Computed values

compound	symmetry	system	method	result
Mg2MnC3N6	P6_3/mcm, hexagonal	-	r2SCAN	magnetic moment per atom 0.00 μ_B/atom
Y4ZrRh2N	C2/c	-	PBEsol	average volume per atom 20.8 A^3/atom
MgAg2GeS4	I-4, tetragonal	-	r2SCAN	average volume per atom 22.4 A^3/atom
actinium oxide	P-3m1, trigonal	temperature: 300	Boltzmann equation in r²SCAN	r2SCAN direction-averaged lattice thermal conductivity κ_L at 300 K 3.65 W/(m K); lattice thermal conductivity along the least conductive direction at 300 K (BTE, r2SCAN) 3.37 W/(m K); max/min LTC anisotropy at 300 K (DFT-r2SCAN + BTE) 1.12; mean relative phonon linewidth at 300 K (BTE, r2SCAN) 3.45 %; fractional contribution of intermode tunnelling to κ_ph at T = 300 K from the phonon Boltzmann equation in r2SCAN 5.14 %